Computed values

Compound; Space group; Functional; Remark; Index of refraction; Δn; measured
Na3AlF6; P2_1/c, monoclinic; PBE; of the electrons alone, at long wavelengths; 1.37; 0.00159; refractive index 1.338, size of the birefringence 0.001 (cryolite, monoclinic, at 589 nm, maximum birefringence)